First-principles data

- clean InAs(001)-β2(2×4), reaction H2O(g) → OH* + H* (dissociative adsorption) at the two atoms of one dimer (bare As and bare As), the dimer is a top one, 2.96 nm² cell: transition-state theory on HSE06-D3(BJ)//r2SCAN+rVV10 (remark: r2SCAN+rVV10 missed its lab check on barriers; a higher saddle may lie on the way; the adsorbed state is at another site) log10 of the rate coefficient in s⁻¹ for crossing the barrier out of the adsorbed state at 400 °C -7.0, log10 of the rate coefficient in s⁻¹ for crossing the barrier out of the adsorbed state at 550 °C -3.4, log10 of the rate coefficient in s⁻¹ for crossing the barrier out of the adsorbed state at 700 °C -0.8
- bixbyite diindium trioxide in Ia-3, complex of a magnesium-for-indium substitution and a tin-for-indium substitution (MgIn–SnIn), charge 0, on the In site with 6 O at 2.13 to 2.23 Å and the In site with 6 O at 2.18 Å, atom: Sn with 6 O at 2.06 to 2.11 Å, part of the defect: HSE06 ΔSCF on r2SCAN geometries (remark: such values missed their lab check, which had only other elements) Sn 3d core-level shift with respect to Sn_In in the +1 charge state -0.46 eV
- niobium subnitride (Nb2N) in P-31m, yttrium-for-niobium substitution (YNb): optB86b-vdW on r2SCAN geometries (remark: not checked against measurements) solution energy of Y relative to bulk Y and bulk Nb 0.44 eV
- cleavage of the Si–O bond in Si(OH)3-OH by OH⁻ in aqueous solution, 1 extra explicit H2O, etchant concentration 1 mol/L, stepwise via adduct: LC-ωPBE-D3(BJ)/SMD//B3LYP-D4 (remark: this method missed its lab check; with so few waters the barrier may be far off) Gibbs free energy barrier at 25 °C (largest rise from the reactants or any preceding minimum) 50.3 kJ/mol, per-bond log10 TST rate (rate in s⁻¹) for 1 M etchant at T = 25 °C 4.0
- wet-chemical oxidation of the Si-C bond of the low-k organosilicate model cluster Si(OH)F2-CH3 by H2O2 with F⁻ in water, extra explicit H2O: 3, etchant: 1 M and preassociated, oxidation: multistep: DLPNO-CCSD(T)/CBS//B3LYP-D4 plus ωB97M-V/SMD solvation (remark: this method missed its lab check) Gibbs free energy of the reactant complex relative to the separated reactants at 25 °C 11.3 kJ/mol, ΔG_TS1 referenced to the separate reactants (Si–O bond making and H transfer, T = 25 °C) 40.9 kJ/mol, Gibbs free energy of the intermediate (adduct) relative to the separated reactants at 25 °C 32.3 kJ/mol, ΔG‡_TS2 vs. infinitely separated reactants, C-O formation, Si-C and O-O scission, H transfer, 25 °C 120.5 kJ/mol, free energy of the product complex with respect to the isolated reactants at 25 °C -345.7 kJ/mol
- hexagonal La2O3 in P-3m1, Zr on La's site next to interstitial O, charge +2, spin 1/2, about C1 symmetry, nucleus: La with 8 O at 2.30 to 2.88 Å, 2.88 Å from the atom with the most spin: PBEsol on HSE06 geometries (remark: the isotropic part lacks core polarization) ¹³⁹La Fermi contact hyperfine coupling -7.76 MHz, anisotropic ¹³⁹La hyperfine coupling constant b (A∥ = a + 2b) -0.70 MHz
- hydroxylated monoclinic HfO2(-111), with 2.3 terminal OH and 2.3 bridging OH per nm², surface O atom (bonded to Hf, and to Zr of the adsorbate; accepting an H bond from O; level with the adsorbate-free surface's top heavy atom) beside the adsorbed product of the step O-H* + ZrCp(NMe2)3 → O-Zr(C5H5)(NMe2)2* + HNMe2, coverage 0.76 per nm²: HSE06 ΔSCF on r2SCAN+rVV10 geometries (remark: its lab check passed, but had no case like this; the product may have lower forms) O 1s binding energy (referenced to the vacuum level of the adsorbate-free surface, calibrated to one measured line) 534.69 eV, ΔEB(O 1s) relative to the substrate line -0.50 eV
- pristine copper (111) substrate, C atom (bonded to 3 H and O; one of 4 alike) of intact adsorbed Ge(OMe)4, adsorption density 1.14 nm⁻²: r2SCAN on r2SCAN+rVV10 geometries (remark: at best metastable, as a reacted form is lower) ground-state q_Bader(C) 0.60 e, initial-state C 1s CLS range over like atoms (max − min) 0.25 eV
- vapor-phase ligand redistribution YCl3 + Al(N(CH3)2)3 → Y(N(CH3)2)Cl2 + Al(N(CH3)2)2Cl: collision-limit rate theory on ωB97M-V//ωB97X-D3(BJ) (remark: not checked against measurements; no saddle was found, and the real rate may be far lower; the pair may be trapped as a complex) log10 of an upper limit on the rate constant (cm³ molecule⁻¹ s⁻¹) at 100 °C in the high-pressure limit -12.1, log10 of an upper limit on the rate constant (cm³ molecule⁻¹ s⁻¹) at 200 °C in the high-pressure limit -11.3, log10 of an upper limit on the rate constant (cm³ molecule⁻¹ s⁻¹) at 300 °C in the high-pressure limit -10.8, log10 of an upper limit on the rate constant (cm³ molecule⁻¹ s⁻¹) at 400 °C in the high-pressure limit -10.4
- H at an interstitial site in amorphous In-Ga-Mg oxide (In:Ga:Mg = 1:1:1 at. ratio), N = 154 atoms, sample 3, EF − E_CBM = 0, with respect to ½H2: HSE06 (relaxed in HSE06) (remark: a learned potential made the glass; not checked against measurements) site-minimum formation energy, charge +1 -0.60 eV, formation energy E_f at the most favorable site for charge -1, with the -1 state restricted to the hydride 0.44 eV
- amorphous In-Zn-O with In:Zn = 1:5, In atom (bonded to 6 O; 3.48 Å from the defect) at an O vacancy holding two H (charge 0; as two H on metals; the missing O was bonded to 4 Zn; nearest metals Zn at 1.7 Å, Zn at 2.0 Å, Zn at 2.1 Å, Zn at 2.6 Å and In at 3.1 Å): r2SCAN (remark: not checked against measurements; a learned potential made the glass; with the core hole its sign may differ) initial-state indium 1s core-electron binding energy minus its mean value in the film without defects -0.29 eV, ΔEB(In 1s, initial state) with respect to the same site in the defect-free cell -0.02 eV
- adsorbed Sn monomer at a type-B step (triangular microfacet) on Rh(111): transition-state theory on r2SCAN+rVV10 with PBEsol's prefactor (remark: this method missed its lab check on barriers; the slab's magnetism may be an artefact; the prefactor is assumed, and may be tenfold off) rate constant k(25 °C) per path for descent of the step by the exchange mechanism 3700 s⁻¹, rate constant k(100 °C) per path for descent of the step by the exchange mechanism 200000 s⁻¹, rate constant k(250 °C) per path for descent of the step by the exchange mechanism 1.9e+07 s⁻¹, rate constant k(400 °C) per path for descent of the step by the exchange mechanism 2.3e+08 s⁻¹
- β-Si3N4(0001) surface with 6.0 NH2/nm² and 6.0 NH/nm², reaction N-Ti(NH2)2(NMe2)* + NH3 → N-Ti(NH2)3* + HNMe2 (co-reactant's ligand exchange; following N-H* + Ti(NMe2)4 → N-Ti(NMe2)3* + HNMe2 and then N-Ti(NMe2)3* + NH3 → N-Ti(NH2)(NMe2)2* + HNMe2 and then N-Ti(NH2)(NMe2)2* + NH3 → N-Ti(NH2)2(NMe2)* + HNMe2; the grafted Ti is bonded to one NH of the surface), simulation box cross-sectional area: 1.50 nm2: rev-vdW-DF2//r2SCAN+rVV10 (remark: not checked against measurements) adsorption energy prior to reaction (negative values indicate binding) -0.44 eV, reaction energy from separated reactants to separated products 0.28 eV, energy of reaction with all products still adsorbed, relative to the isolated reactants 0.22 eV, desorption energy of the gaseous byproduct 0.06 eV
- hydroxylated rutile SnO2(110), with 4.7 terminal OH and 4.7 bridging OH per nm², ordered monolayer of the aminosilane C10H17NSi (O-H* + R-SiMe2(NMe2) → O-SiMe2R* + HNMe2, R = phenyl): r2SCAN+rVV10 on rev-vdW-DF2 geometries (remark: this kind of calculation missed its lab check; sensitive to the slab's thickness) preferred areal density based on per-molecule energy (2.33 versus 3.11) 2.33 molecules/nm²
- SiO2 on a 4H-SiC(1-100) substrate, C atom (bonded to 4 Si at 1.88 to 1.92 Å; 4.8 Å from the defect's centre; 1.0 Å into the 4H-SiC from the interface) at interstitial H (charge +1; 1.3 Å into the amorphous SiO2 from the interface) in a stack: PBEsol ΔSCF on HSE06 geometries (remark: atoms' shifts narrowly missed their lab check; one small model of the interface) C 1s CLS vs. the mean BE inside defect-free 4H-SiC 0.58 eV, C 1s core-level shift in the initial-state approximation, relative to the average for atoms inside the 4H-SiC in the absence of the defect 0.48 eV, core-hole screening component of the carbon 1s XPS shift from the mean peak position inside the 4H-SiC without the defect 0.10 eV
- In-Ga-Zn oxide (amorphous, 2:1:3 metal atomic ratio), Zn atom (bonded to 4 O at 1.94 to 2.02 Å), quenched structure 4, no defects: r2SCAN (remark: such values missed their lab check; a learned potential made the glass) ⁶⁷Zn NQCC (C_Q) -7.2 MHz, EFG asymmetry parameter η 0.41